Simulation summary

skutterudite Co2Ge3S3 [R-3] by a photodiode's simulation (drift-diffusion, with HSE06's gap and AMSET on r2SCAN's bands) -> saturation current density 3409.5 A/cm²
K2CdSnO4 [C2] by a photodiode's simulation (drift-diffusion, with HSE06's gap and AMSET on r2SCAN's bands) (remark: for evenly absorbed light, since the calculation absorbs none) -> saturation current density 263.6 A/cm²
ZnIn$_{2}$SeS$_{3}$ [P2/m] by a photodiode's simulation (drift-diffusion, with HSE06's gap and carriers and r2SCAN+rVV10's spectrum) (remark: for evenly absorbed light, since the calculation absorbs none) -> saturation current density 386.6 A/cm²
LaHfSbO$_{6}$ [P312] by a photodiode's simulation (drift-diffusion, with HSE06's gap and AMSET on r2SCAN's bands) -> saturation current density 1197.7 A/cm², quantum efficiency at 193 nm 100 %
RbSmS2 [R-3m] by a photodiode's simulation (drift-diffusion, with HSE06's gap and AMSET on r2SCAN's bands) (remark: for evenly absorbed light, since the calculation absorbs none) -> saturation current density 2910.5 A/cm²